Calculated properties

When rhombohedral TiNb2Ru4Al (space group R-3m, rhombohedral) is calculated with HSE06, the electronic density of states near the Fermi level (within about 0.4 eV) is 0.301 states/eV per atom.

When the point defect Pd_Pt (next to 4 Co and 8 Fe) in monoclinic Fe4CoPt3 (space group C2/m, monoclinic) (1 in 12) is calculated with PBEsol, the electronic density of states near the Fermi level (within about 0.4 eV) is 0.936 states/eV per atom, the spin polarisation in the vicinity of the Fermi level is -33.05 %, the total magnetic moment per cell is 54.5 μ_B and the maximum atom-resolved spin moment is 2.812 μ_B.

We ran r²SCAN on a neutral C vacancy (site 3 of 3) in Hf6Zr2C3N5 (space group Cm) (48-atom cell) and found that its electronic density of states near the Fermi level (within about 0.4 eV) is 0.258 states/eV per atom.

We ran HSE06+D3(BJ) on the point defect Al_Nb (site 1 of 2) in hexagonal niobium diselenide (NbSe2) (space group P63/mmc, hexagonal) (1 in 12) and found that its electronic density of states near the Fermi level (within about 0.4 eV) is 0.460 states/eV per atom.

We ran r²SCAN on the point defect Ga_Pt (next to 4 Mo and 8 W) in tetragonal W3Mo3Pt2 (space group P4mm, tetragonal) (1 in 8) and found that its electronic density of states near the Fermi level (within about 0.4 eV) is 0.698 states/eV per atom.

When the neutral point defect He_i in tetragonal VWIr2 (space group P4/mmm, tetragonal) (32-atom cell) is calculated with r²SCAN+D3(BJ)+SOC, the electronic density of states near the Fermi level (within about 0.4 eV) is 0.704 states/eV per atom.

When the point defect Ir_Rh in orthorhombic MgZrRh (space group Pnma, orthorhombic) (1 in 8) is calculated with optB86b-vdW, the electronic density of states near the Fermi level (within about 0.4 eV) is 0.612 states/eV per atom.

When K substituting for Sr in Ba3Sr2In4 (space group P-3m1) (1 in 8) is calculated with PBEsol, the electronic density of states near the Fermi level (within about 0.4 eV) is 0.761 states/eV per atom.

When a neutral Si-on-Li antisite in Li2IrSi3 (space group P63/mmc) (36-atom cell) is calculated with r²SCAN, the electronic density of states near the Fermi level (within about 0.4 eV) is 0.181 states/eV per atom.

When the neutral point defect He_i in hexagonal Y8Ru (space group P-62m, hexagonal) (27-atom cell) is calculated with rMS-RPBEl, the electronic density of states near the Fermi level (within about 0.4 eV) is 1.210 states/eV per atom.

We ran HSE06 on the point defect Se_Te in monoclinic Sc3PTe (space group P21/m, monoclinic) (1 in 6) and found that its electronic density of states near the Fermi level (within about 0.4 eV) is 0.542 states/eV per atom.

We ran LDA on the point defect S_Sb in trigonal U2SbN2 (space group P-3m1, trigonal) (1 in 6) and found that its electronic density of states near the Fermi level (within about 0.4 eV) is 1.904 states/eV per atom, its spin polarisation in the vicinity of the Fermi level is 50.49 %, its total magnetic moment per cell is 15.66 μ_B and its maximum atom-resolved spin moment is 1.048 μ_B.

We ran PBEsol on La8As5P (space group I-4) and found that its electronic density of states near the Fermi level (within about 0.4 eV) is 0.817 states/eV per atom, its modulus of rigidity (Hill average) is 36.81 GPa, its modulus of elasticity (Hill average) is 93.81 GPa, its C11 is 137.2 GPa, its C12 is 37.59 GPa and its C13 is 35.59 GPa.

When the point defect Sb_Ge in monoclinic In2SnGeTe4 (space group P2/m, monoclinic) (1 in 4) is calculated with HSE06, the electronic density of states near the Fermi level (within about 0.4 eV) is 0.345 states/eV per atom.

We ran PBEsol on Se substituting for Mo in cubic perovskite BaMoO3 (space group Pm-3m) (25% Se) (remark: doubtful: the average over energy may be far from the value at the Fermi level itself, and can even change the other way) and found that its electronic density of states near the Fermi level (within about 0.4 eV) is 0.325 states/eV per atom.

We ran r²SCAN on the neutral point defect Pt_Sc (site 2 of 3) in tetragonal Sc5PtNi4 (space group P4/mmm, tetragonal) (40-atom cell) and found that its electronic density of states near the Fermi level (within about 0.4 eV) is 0.612 states/eV per atom.

We ran PBEsol on orthorhombic LaAgGa2In (space group F222, orthorhombic) and found that its electronic density of states near the Fermi level (within about 0.4 eV) is 0.283 states/eV per atom.

When tetragonal Mg2Sc2Au3Zn (space group P-4m2, tetragonal) is calculated with PBEsol, the electronic density of states near the Fermi level (within about 0.4 eV) is 0.489 states/eV per atom.

We ran PBEsol on the point defect Lu_Gd in hexagonal GdCd2 (space group P6/mmm, hexagonal) (25% Lu) and found that its electronic density of states near the Fermi level (within about 0.4 eV) is 1.135 states/eV per atom, its spin polarisation in the vicinity of the Fermi level is -37.12 %, its total magnetic moment per cell is 22.38 μ_B and its maximum atom-resolved spin moment is 7.228 μ_B.

When Zr5Ir3 (space group P63/mcm) is calculated with BLYP, the electronic density of states near the Fermi level (within about 0.4 eV) is 0.869 states/eV per atom.

We ran N12 on the point defect Ta_Nb in cubic Nb3Rh (space group Pm-3n, cubic) (1 in 24) and found that its electronic density of states near the Fermi level (within about 0.4 eV) is 0.928 states/eV per atom.

When Ga substituting for Ge in HfTa2Ge2 (space group P4/mbm) (1 in 12) is calculated with HSE06, the electronic density of states near the Fermi level (within about 0.4 eV) is 0.204 states/eV per atom.

When the point defect Sn_Al in tetragonal ZrAl2Si (space group I4/mmm, tetragonal) (1 in 18) is calculated with PBEsol, the electronic density of states near the Fermi level (within about 0.4 eV) is 0.378 states/eV per atom.

We ran GAM on ScHfTe4 (space group P2/m) and found that its electronic density of states near the Fermi level (within about 0.4 eV) is 0.406 states/eV per atom.

We ran OFR2 on hexagonal Hf4C2AsS (space group P-6m2, hexagonal) and found that its electronic density of states near the Fermi level (within about 0.4 eV) is 0.346 states/eV per atom.

We ran r²SCAN+rVV10 on the neutral point defect C_i in orthorhombic PtAu3 (space group Pmm2, orthorhombic) (32-atom cell) and found that its electronic density of states near the Fermi level (within about 0.4 eV) is 0.368 states/eV per atom.

We ran HSE06 on the point defect Ru_Al (site 1 of 3) in h-TiAl2 (4.17% Ru) and found that its electronic density of states near the Fermi level (within about 0.4 eV) is 0.393 states/eV per atom.

When fluorite-type PtSn2 is calculated with OFR2, the electronic density of states near the Fermi level (within about 0.4 eV) is 0.357 states/eV per atom.

We ran HSE06 on a neutral Rh-on-Sc antisite in ScRh2NiB (space group P4/mmm) (30-atom cell) and found that its electronic density of states near the Fermi level (within about 0.4 eV) is 0.260 states/eV per atom, its spin polarisation in the vicinity of the Fermi level is -21.57 %, its total magnetic moment per cell is 3.251 μ_B and its maximum atom-resolved spin moment is 1.924 μ_B.

We ran HISS on the point defect N_O (next to 2 In and 1 Ir) in monoclinic IrInO4 (space group P21/c, monoclinic) (1 in 16) and found that its electronic density of states near the Fermi level (within about 0.4 eV) is 0.118 states/eV per atom.

When the neutral point defect Pt_Ta (8-fold site) in tetragonal Ta8Pt (space group I4/mmm, tetragonal) (27-atom cell) is calculated with r²SCAN, the electronic density of states near the Fermi level (within about 0.4 eV) is 0.802 states/eV per atom.

We ran PBEsol on N substituting for O (site 1 of 3) in Ca2Co3O8 (space group C2/m) (1 in 16) and found that its electronic density of states near the Fermi level (within about 0.4 eV) is 0.538 states/eV per atom, its spin polarisation in the vicinity of the Fermi level is -53.79 %, its total magnetic moment per cell is 6.804 μ_B and its maximum atom-resolved spin moment is 0.846 μ_B.